First-principles data

Q: What does r2SCAN give for Mg1 N3 Sc1 Zr1 in P3112?
A: The net spin moment is 0.00 μB/atom.

Task: estimate the r2SCAN result for TlCo2O4 in P21/m (remark: the magnetic order is undecided).
Answer: largest site-resolved magnetic moment 0.35 μ_B, saturation magnetisation μ_0M_s 0.00 T, magnitude of the spin polarization at the Fermi level 0.00 % and energy gain of the FM state over the most stable alternative spin configuration -1.4 meV per magnetic atom

Task: estimate the HSE06 result for Cd2 Se2 Te1 Zn1 in P3m1.
Answer: calculated energy band gap 1.51 eV

Q: What does r2SCAN+rVV10 give for CsK3Sn2Cl8 in P1?
A: The calculated energy band gap is 3.82 eV.

Task: estimate the HSE06 with spin-orbit coupling result for Cu2 Ge1 Mg1 Te4 in I-4.
Answer: calculated energy band gap 0.44 eV

Task: estimate the r2SCAN result for Ag7Ga6Te13 in C2.
Answer: formation enthalpy -0.31 eV per atom

Task: estimate the r2SCAN result for Hf2 S1 Sb2 Sc2 Sr1 in I4/mmm.
Answer: net spin moment 0.00 μB/atom

Task: estimate the PET-MAD result for LiAu14Zn10In3 in P1 (temperature: 600).
Answer: CTE anisotropy Δα (max − min over a, b and c) between 300 K and 600 K, from MD using a universal MLIP 3.7 10⁻⁶/K

Q: What does r2SCAN+rVV10 give for Cu3 S3 Sb1 (210) in Pnma?
A: The surface formation energy is 0.52 J/m^2.

Q: What does r2SCAN give for Cu1 Mg2 (133) in Fddd?
A: The surface formation energy is 1.07 J/m^2.

Q: What does G0W0 from r2SCAN (with r2SCAN's spin-orbit coupling added) give for Cd2SiS4 in Pnma?
A: The calculated minimum direct band gap (G0W0+SOC) is 3.10 eV and the calculated offset of the smallest direct gap above the band gap in G0W0 with SOC is 0.00 eV.

Q: What does r2SCAN give for Ag1 Cs1 Hf1 S2 Te1 in P21/m?
A: The net spin moment is 0.00 μB/atom.

Q: What does r2SCAN give for B4 Mn3 Zn1 (013) in Pmmm?
A: The surface formation energy is 1.79 J/m^2.

Q: What does r2SCAN give for Au1 Mn2 V1 in P4/mmm?
A: The formation enthalpy is -0.30 eV per atom.

Q: What does HSE06 give for Ba3Sc2O5F2 in I4/mmm?
A: The low-frequency dielectric constant is 20.0.

Q: What does r2SCAN+rVV10 give for Cd1 Mg3 Sc8 Se16 in P-4m2?
A: The formation enthalpy is -1.78 eV per atom.

Task: estimate the r2SCAN result for ThPdSn in Pnma.
Answer: formation enthalpy -0.86 eV per atom

Q: What does r2SCAN+rVV10 give for Se5 Te1 in C2?
A: The density is 5.17 g cm⁻³, the energy above the lowest-energy combination of other phases is 2 meV per atom and the E_coh is 2.67 eV per atom.

Task: estimate the PBEsol result for Co1 Cu12 in Im-3.
Answer: formation enthalpy 0.15 eV per atom

Task: estimate the r2SCAN result for Bi1 Cr15 La1 O64 Sr15 in P-4.
Answer: density 4.29 g cm⁻³, energy above the lowest-energy combination of other phases 32 meV per atom and E_coh 5.26 eV per atom

Q: What does r2SCAN give for Be2 Si1 Ta3 (110) in Pnma?
A: The surface formation energy is 3.19 J/m^2.

Task: estimate the PBEsol result for Zr2InC MAX phase.
Answer: formation enthalpy -0.78 eV per atom

Q: What does r2SCAN give for In5 Pa1 Pd1 in P4/mmm?
A: The net spin moment is 0.00 μB/atom.

Q: What does r2SCAN+rVV10 give for Ca3Mg2Te5 in P63/mmc?
A: The net spin moment is 0.00 μB/atom.